DFT results

Task: estimate the ωB97M-V/C-PCM//B3LYP-D4 result for the splitting of VO(OH)$_{2}$-OVO(OH)$_{2}$ (V$_{2}$O$_{5}$ model cluster) at the V–O bond by H$_{2}$O$_{2}$ (its O–O bond remaining unbroken) under aqueous conditions (1 M etchant, 3 more waters treated explicitly, bond from the metal to the incoming group forms first) (remark: this method missed its lab check; the change with temperature is unreliable; the metal has fewer neighbors than in many solids, so may react far more easily than its film; the metal may hold too few waters; ωB97M-V's barriers on metals are below measured ones; forms with a further bridge, which can be much lower, were left out).
Answer: log10 of the Eyring rate per bond in s⁻¹ (80 °C, 1 mol/L of etchant) 3.6

Task: estimate the LC-ωPBE-D3(BJ)/SMD//B3LYP-D4 result for OH⁻-mediated Al–As bond scission in the AlAs model cluster AlCl₂(H₂O)-AsH₂ in water (hydrolysis in 1 M etchant with 3 extra explicit solvent waters) (remark: this method missed its lab check; the change with temperature is unreliable; the metal has fewer neighbors than in many solids, so may react far more easily than its film; the metal may hold too few waters; ωB97M-V's barriers on metals are below measured ones).
Answer: log10 of the Eyring rate per bond in s⁻¹ (80 °C, 1 mol/L of etchant) 6.3

Task: estimate the r2SCAN-D4/SMD//B3LYP-D4 result for the wet-etch step in which aqueous HF$_{2}$⁻ and NH$_{4}$⁺ together break the Si-Ge bond of the SiGe model SiH$_{3}$-GeH$_{3}$ (3 more waters included explicitly, 1 mol dm⁻³ etchant with its components already associated, proceeds associatively) (remark: this method missed its lab check; the change with temperature is unreliable; rough, as its top isn't a saddle; ωB97M-V's barriers for Ge and SiGe are far above those from measured etch rates).
Answer: log10 of the Eyring rate per bond in s⁻¹ (80 °C, 1 mol/L of preassociated etchant) -0.7

Task: estimate the ωB97M-V/C-PCM//B3LYP-D4 result for the Si-O bond-breaking step in wet etching of low-k OSG (modeled by the Si(OSiH$_{3}$)(CH$_{3}$)$_{2}$-OSiH$_{3}$ cluster) by aqueous F⁻ (with 3 extra explicit water molecules and 1 M etchant, via an associative route) (remark: this method missed its lab check; the change with temperature is unreliable).
Answer: log10 of the Eyring rate per bond in s⁻¹ (80 °C, 1 mol/L of etchant) -0.9